Simulation summary

Cu8 Ga7 O16 Os1 (P1) / r²SCANh / V/N 11.6 A^3/atom